First-principles data

formula	system	method	remark	result
silicon-doped R3m InGaZnO4 with a dopant concentration of 1.4×10²¹ cm⁻³ (11.1% of the zinc sites)	crystalline, separate Ga and Zn layers, periodic dopants (q = 0), undoped r2SCAN cell, w/o SOC	r²SCAN	not checked against measurements	free electrons per dopant 2
S-doped GaAs (F-43m, 6.25% of As sites substituted, 1.4×10²¹ cm⁻³)	without spin-orbit coupling, periodic arrangement of neutral dopant atoms, undoped bulk r2SCAN cell dimensions	LAK on r²SCAN geometries	not checked against measurements	free electrons per dopant 1
InP (F-43m) with Te on 1.56% of the P sites (3.1×10²⁰ cm⁻³)	periodic array of neutral dopants, at the undoped r2SCAN+rVV10 lattice, no spin-orbit coupling	TASK on r²SCAN geometries	not checked against measurements	free electrons per dopant 1
InP (F-43m) with Te on 6.25% of the P sites (1.2×10²¹ cm⁻³)	periodic array of neutral dopants, at the undoped r2SCAN+rVV10 lattice, no spin-orbit coupling	HSE06 on r²SCAN geometries	not checked against measurements	free electrons per dopant 1; calculated host bandgap before doping 1.389 eV
β-Ga2O3 (C2/m) with substitutional Cl_O at a concentration of 1.6×10²¹ cm⁻³ (2.78% of O sites)	ordered neutral dopants, 3 Ga neighbors (1 tetrahedral), undoped-host lattice (r2SCAN), site sym. m, w/o SOC	r²SCAN	not checked against measurements	free electrons per dopant 1
Si3Ge (P-4m2) with Te on 2.08% of the Ge sites (2.5×10²⁰ cm⁻³)	ordered alloy, periodic array of neutral dopants, at the undoped r2SCAN lattice, no spin-orbit coupling	r²SCAN	not checked against measurements; one dopant per cell can't show mixed charge states	free electrons per dopant 2
SiGe (F-43m) with Bi on 0.926% of the Si sites (2.2×10²⁰ cm⁻³)	ordered alloy, periodic array of neutral dopants, at the undoped r2SCAN lattice, no spin-orbit coupling	r²SCAN	not checked against measurements	free electrons per dopant 1
heavily yttrium-doped ZnO (P63mc, 6.25% of the zinc replaced, 2.6×10²¹ dopant atoms/cm³)	without spin-orbit coupling, periodic arrangement of neutral dopant atoms, undoped bulk r2SCAN cell dimensions	LAK on r²SCAN geometries	not checked against measurements	free electrons per dopant 1
InGaZnO4 (R3m) with Nb on 11.1% of the Ga sites (1.4×10²¹ cm⁻³)	crystal with Ga and Zn in separate layers, periodic array of neutral dopants, at the undoped r2SCAN lattice, site symmetry m, no spin-orbit coupling	TASK on r²SCAN geometries	not checked against measurements; another form is close in energy, and other methods may prefer it; one dopant per cell can't show mixed charge states	free electrons per dopant 1
β-Ga2O3 (C2/m) with Ge on 2.5% of the Ga sites (9.5×10²⁰ cm⁻³)	periodic array of neutral dopants, site beside 4 O, at the undoped r2SCAN lattice, site symmetry m, no spin-orbit coupling	r²SCAN	not checked against measurements; another form is close in energy, and other methods may prefer it	free electrons per dopant 1
tin-doped R3m InGaZnO4 with a dopant concentration of 1.4×10²¹ cm⁻³ (11.1% of the gallium sites)	crystalline, separate Ga and Zn layers, periodic dopants (q = 0), undoped r2SCAN cell, w/o SOC	LAK on r²SCAN geometries	not checked against measurements	free electrons per dopant 1